Computed values

We ran SevenNet-l3i5 (machine-learned potential) on zinc-blende niobium nitride and found that its energy relative to the P63/mmc (form 1) structure is 218.8 meV/atom.